Task: estimate the HSE06 result for HfW2VO8 [C222, orthorhombic] (using the HfTi2VO8 cell parameters).
Answer: calculated band gap 0.00 eV

Task: estimate the GW (G₀W₀@HSE06) result for TlGaF6 [R-3] (+1.5% biaxial strain in the (0001) plane).
Answer: calculated band gap 6.83 eV

Task: estimate the GW (G₀W₀@PBEsol) result for Mg2Ti2Ir2InAl [P-4m2] (+1% biaxial strain in the (001) plane).
Answer: calculated band gap 1.08 eV

Task: estimate the HSE06 result for Hf4Ru3Zn [P4/mmm, tetragonal] (using the Hf4Fe3Zn cell parameters).
Answer: calculated band gap 0.00 eV

Q: What does r²SCAN give for Y4PdAl3 [Pmm2, orthorhombic]?
A: The calculated band gap is 0.00 eV.

Q: What does LDA give for BaCaNH [P6_3mc, hexagonal] ([0001] axis strained uniaxially by +2.4%)?
A: The calculated band gap is 1.73 eV.

Q: What does HSE06+D3 give for dimorphite (As4S3) [Pnma] (at 1 GPa)?
A: The calculated band gap is 2.65 eV.

Task: estimate the mBJ result for Rb3IrH6 [Fm-3m] (at 3 GPa).
Answer: calculated band gap 4.29 eV

Q: What does r2SCAN+SOC give for Au5Cu3 [I4mm, tetragonal] (at p = 2 GPa)?
A: The calculated band gap is 0.00 eV.

Task: estimate the HSE12s result for CsNaMgPb [Ama2, orthorhombic].
Answer: calculated band gap 0.00 eV

Task: estimate the r²SCAN result for Au7AgCuSn3 [Imm2, orthorhombic] ([010] axis strained uniaxially by +2.4%).
Answer: calculated band gap 0.00 eV

Q: What does revPBE0 give for stannite Cu2CdSiTe4 [I-42m] (-1.2% biaxial strain in the (110) plane) (remark: doubtful: the k-points may have missed a band edge, or a crossing of bands)?
A: The calculated band gap is 1.95 eV.

Task: estimate the N12-SX result for Cd4Hf3SnO12 [P-1, triclinic].
Answer: calculated band gap 3.86 eV

Q: What does HSE06 give for Ti2V2C3N [R-3m, rhombohedral]?
A: The calculated band gap is 0.00 eV.

Task: estimate the PBEsol+D3(BJ) result for C4H6O2 [Fdd2, orthorhombic].
Answer: calculated band gap 4.56 eV

Q: What does r²SCAN give for Mg2Zr2Mn [I4/mmm, tetragonal] ([110] axis strained uniaxially by -1%)?
A: The calculated band gap is 0.00 eV.

Q: What does r²SCAN give for WPt6Sn [P4/mmm, tetragonal]?
A: The calculated band gap is 0.00 eV.

Task: estimate the HSE12 result for AuNi2InSn4 [P-3m1] (+1% biaxial strain in the (11-20) plane).
Answer: calculated band gap 0.00 eV

Q: What does BEEF-vdW give for Fe2Pt2Ni3 [Cmmm, orthorhombic] ([100] axis strained uniaxially by +1%)?
A: The calculated band gap is 0.00 eV.

Task: estimate the HSE06 result for Y2Ag2HfZrS8 [C2/m].
Answer: calculated band gap 1.59 eV

Q: What does HSE06 give for CdHfO3 [R-3, rhombohedral]?
A: The calculated band gap is 4.58 eV.

Q: What does MGGAC give for MgSiAsP [C2, monoclinic] (ordered C2 structure)?
A: The calculated band gap is 1.92 eV.

Q: What does r2SCAN+rVV10 give for Zr2Hf2PtSe10 [P3m1, trigonal]?
A: The calculated band gap is 0.37 eV.

Q: What does HISS give for CBr4N2S3 [Pna2_1, orthorhombic] (at p = 1 GPa)?
A: The calculated band gap is 2.52 eV.